Compound  Space group  Case  Functional  Remark  Result
MgPbCdCuTe4  P2/m  -  HSE  -  formation energy per atom -0.4 eV/atom
Ga2B4As3Sb3  P3m1  +2% equibiaxial strain in (0001)  HSE  -  calculated band-gap energy 0.7 eV
ordered AlAs0.75Sb0.25  Pmm2  under 6 GPa  PET-OMAD-S+D3(BJ) (machine-learned potential)  -  average volume per atom 22 Å³ per atom
Hf2Zr2CN3  Pmmm  -  r²SCAN  -  electron-phonon coupling strength λ 0.659; electronic mean free path ℓ at 300 K 6.261 nm
BeMg2Zn2Te5  R3m  -  GGA-PBEsol  -  lowest zone-center optical phonon frequency (negative if imaginary) 24.66 cm⁻¹; average electronic part of the relative permittivity 7.294; orientationally averaged refractive index in the long-wavelength limit 2.701
TiRuAl2  F-43m  +1.2% biaxial strain in the (001) plane  TASK  -  calculated band-gap energy 0.9 eV
SiRu2O6  P-31m  -  r²SCAN  -  calculated density 6.586 g/cm³; avg. NN distance rNN 1.824 Å; lattice parameter a 4.688 Å; cell parameter along the c axis 4.322 Å; avg. NN distance at the Si site (6 neighbors) 1.777 Å
LaSc2Cu  P4mm  -  DFT-LDA  -  calculated band-gap energy 0.0 eV
dipotassium tetrachloroplatinate (K2PtCl4)  P4/mmm  -  DFT-LDA  -  calculated minimum direct band gap 1.719 eV
Sn2TiS3Se3  P3m1  -  HSE  -  calculated band-gap energy 1.0 eV
PtFe2Pd  P4/mmm  -  TPSS  -  net spin moment 1.7 Bohr magnetons per atom
MgCu2SiSe3Te  Cm  -  HSEsol+SOC  -  average volume per atom 23 Å³ per atom
ordered GaP0.4As0.6  I-4m2  fixed In5P2As3 cell  r²SCAN  -  lowest zone-center optical phonon frequency (negative if imaginary) 57.74 cm⁻¹
LuRu2Ga2B  P4/mmm  -  GGA-PBEsol  without LO-TO splitting  highest-frequency Γ mode without LO–TO splitting 616 cm⁻¹
HfVBr6  P-31m  -  optPBE-vdW  -  net spin moment 0.0 Bohr magnetons per atom
InRhTe2  R-3m  fixed AuRhTe2 cell  HSE12s  -  density of electronic states g(E) within roughly 0.2 eV on either side of the Fermi level 0.351 states/eV per atom; mean Fermi velocity ⟨vF⟩ 6.621 10⁵ m/s